Computed values

Formula & Symmetry & Method & Result & expt. \\
\hline
BaBeUS4 & P21/m & r2SCAN shifted to the HSE06 gap & refractive index in the long-wavelength limit 2.44; ε_inf 5.97; real refractive index (589 nm) 2.75; static electronic birefringence 0.083; birefringence Δn at 589 nm 0.313; optical absorption edge at 1 μm⁻¹ (direct transitions only) 2.03 eV & - \\
orthorhombic calcium zirconium trioxide & - & r2SCAN shifted to the HSE06 gap & refractive index in the long-wavelength limit 1.99; ε_inf 3.95; real refractive index (589 nm) 2.02; static electronic birefringence 0.017; birefringence Δn at 589 nm 0.018; νd 38 & refractive index = 2.05 (orthorhombic perovskite, at 589 nm, least principal value) \\
triclinic C8H8ClN3O5Ru & P-1 & r2SCAN+rVV10 shifted to the HSE06 gap & refractive index in the long-wavelength limit 1.86; ε_inf 3.47; real refractive index (589 nm) 1.93; static electronic birefringence 0.236; birefringence Δn at 589 nm 0.308; νd 15 & - \\
cubic Sr2P7Br & P213 & r2SCAN shifted to the HSE06 gap & refractive index in the long-wavelength limit 2.66; ε_inf 7.08; real refractive index (589 nm) 2.91; νd 7.6; optical absorption edge at 1 μm⁻¹ (direct transitions only) 2.92 eV; calculated absorption onset energy minus bandgap 0.09 eV & - \\
trigonal thallium strontium neptunium bromide TlSrNpBr6 & P-31c & r2SCAN+rVV10 shifted to the HSE06 gap & refractive index in the long-wavelength limit 1.78; ε_inf 3.16; real refractive index (589 nm) 1.81; static electronic birefringence 0.042; birefringence Δn at 589 nm 0.048; νd 33 & - \\
monoclinic cesium sodium vanadium oxide Cs2NaVO4 & P21/m & r2SCAN shifted to the HSE06 gap & refractive index in the long-wavelength limit 1.78; ε_inf 3.16; real refractive index (589 nm) 1.81; static electronic birefringence 0.020; birefringence Δn at 589 nm 0.022; νd 35 & - \\
triclinic sodium indium vanadium fluoride Na2InVF6 & P1 & r2SCAN+U shifted to the HSE06 gap & refractive index in the long-wavelength limit 1.59; ε_inf 2.52; real refractive index (589 nm) 1.62; static electronic birefringence 0.010; birefringence Δn at 589 nm 0.016; νd 27 & - \\
monoclinic lithium manganese chromium oxide Li5Mn2CrO8 & C2/m & r2SCAN+U shifted to the HSE06 gap & refractive index in the long-wavelength limit 2.17; ε_inf 4.73; real refractive index (589 nm) 2.27; static electronic birefringence 0.216; birefringence Δn at 589 nm 0.260; optical absorption edge at 1 μm⁻¹ (direct transitions only) 3.12 eV & - \\
triclinic C21H13BF2N2S & P-1 & r2SCAN+rVV10 shifted to the HSE06 gap & refractive index in the long-wavelength limit 2.09; ε_inf 4.37; static electronic birefringence 0.889; birefringence Δn at 589 nm 4.147; optical absorption edge at 1 μm⁻¹ (direct transitions only) 2.05 eV; calculated absorption onset energy minus bandgap 0.04 eV & - \\
Cs2AgCaBr5 & Cmc21 & r2SCAN+rVV10 shifted to the HSE06 gap & refractive index in the long-wavelength limit 1.76; ε_inf 3.09; real refractive index (589 nm) 1.79; static electronic birefringence 0.019; birefringence Δn at 589 nm 0.023; νd 33 & - \\
Sr6Bi2Ga12O27 & R3 & r2SCAN shifted to the HSE06 gap with spin–orbit coupling & refractive index in the long-wavelength limit 1.83; ε_inf 3.35; real refractive index (589 nm) 1.87; static electronic birefringence 0.009; birefringence Δn at 589 nm 0.007; νd 30 & - \\
tetragonal Ba8P5I & I-4 & r2SCAN+rVV10 shifted to the HSE06 gap & refractive index in the long-wavelength limit 2.79; ε_inf 7.77; real refractive index (589 nm) 3.55; static electronic birefringence 0.056; birefringence Δn at 589 nm 0.009; optical absorption edge at 1 μm⁻¹ (direct transitions only) 1.84 eV & - \\